DFT results

PBEsol ΔSCF on r²SCAN+rVV10 geometries run on Ir(111)-(2×2) with 0.25 ML of O in fcc sites, surface O atom (bonded to 3 Ir, and to Ga of the adsorbate; level with the adsorbate-free surface's top heavy atom) beside intact adsorbed GaEt3, at a coverage of 0.98/nm² (remark: its lab check passed, but had no case like this; at best metastable, as a reacted form is lower) finished: Fermi-referenced O 1s XPS binding energy calibrated to a single measured peak = 530.86 eV
transition-state theory on ωB97M-V//r²SCAN+rVV10 run on amorphous SiO2 with 4.1 OH per nm², reaction O-[C4H12NSi]* + Hf(OtBu)4 → O-Hf(OtBu)3* + [C4H12NSi]OtBu (Hf(OtBu)4 = tetrakis(tert-butoxo)hafnium) at a full inhibitor layer of bis(dimethylamino)dimethylsilane (bound by SiMe2(NMe2)2 + H* → SiC4H12N* + C2H7N; 2.1 per nm²), 1.45 nm² cell, gas at 10 Pa (remark: not checked against measurements; crowded by its periodic images; one patch of a glass that a learned potential made; the slab has a lower form; with estimated vibrations) finished: log10 k_fwd (k_fwd in s⁻¹, adsorbed reactant) at 250 °C = -14.8
transition-state theory on HSE06-D3(BJ)//r²SCAN+rVV10 run on Si(100)-(2×1):H with one H per dimer atom, etch step (*Si)2(*SiH)SnH + HCl(g) → (*Si)2SnHCl + *SiH2 (HCl breaking the Sn-Si dimer bond; Sn in place of the reacting Si atom), 1.18 nm² surface cell (remark: r2SCAN+rVV10 missed its lab check on barriers) finished: log base 10 of the number of barrier crossings per second per open site from the gas at 25 °C and 1 Torr = -15.2, log base 10 of the number of barrier crossings per second per open site from the gas at 250 °C and 1 Torr = -7.3, log base 10 of the number of barrier crossings per second per open site from the gas at 600 °C and 1 Torr = -2.9, log10 k (k in s⁻¹, reaction from the adsorbed state, 25 °C) = -9.2, log10 k (k in s⁻¹, reaction from the adsorbed state, 250 °C) = -0.3
transition-state theory on HSE06-D3(BJ)//r²SCAN+rVV10 run on amorphous HfO2 surface bearing 6.7 OH groups per nm², reaction O-H* + HfCp2Me2 → O-Hf(C5H5)Me2* + CpH (HfCp2Me2 = bis(cyclopentadienyl)dimethylhafnium) at a full inhibitor layer of trimethoxy(propyl)silane (bound by Si(nPr)(OMe)3 + H* → SiC5H13O2* + CH4O; 2.5 per nm²), A = 1.19 nm², P = 10 Pa (remark: not checked against measurements; from a constrained structure, not a true saddle; one patch of a glass that a learned potential made; other bonds change too; the final products' energy is unknown; with estimated vibrations) finished: log10 of the net rate per site in s⁻¹ at 150 °C, ignoring competing reactions = -41.6, log10 of the net rate per site in s⁻¹ at 250 °C, ignoring competing reactions = -34.1, log10 of the net rate per site in s⁻¹ at 350 °C, ignoring competing reactions = -29.1